First-principles data

PBE predicts that the (001) surface of MnP-type CrP (Pnma) (8.9 Å film) (remark: doubtful) has an E<sub>surf</sub> of 2.28 J/m2.
PET-MAD-S 1.6 (machine-learned potential) gives the (11-20) surface of PbSnSSe (R3m) (6.4 Å film) an E<sub>surf</sub> of 0.46 J/m2.
WC gives a (001) slab of karrooite (MgTi<sub>2</sub>O<sub>5</sub>) (Cmcm) (film thickness 10.0 Å) (remark: doubtful: it includes the strain energy of another functional's geometry) an E<sub>surf</sub> of 1.36 J/m2.
PBE gives a (100) slab of D022 TaAl<sub>3</sub> (I4/mmm) (film thickness 9.7 Å) an E<sub>surf</sub> of 1.96 J/m2.